Computed values

NaLiH6PtO6 (P3) was studied in HSE06+D3, where its highest zone-centre vibration of the computed cell equals 3684 cm⁻¹ and its energy of mixing from Li2H6PtO6 and Na2H6PtO6 in the P-3 structure equals 12.34 meV/atom.
Within LAK, TlCs$_4$Br$_5$ (I4, No. 79) (+1% biaxial strain in the (001) plane) is found to have a calculated band gap of 4.3 eV.
PbHg2MgTe4 (I-4) was studied in HSE06, where its calculated band gap equals 1.3 eV.
Within HISS, Ga$_5$InRh$_4$Ru$_2$ (I4/mmm, No. 139) is found to have a calculated band gap of 0.0 eV.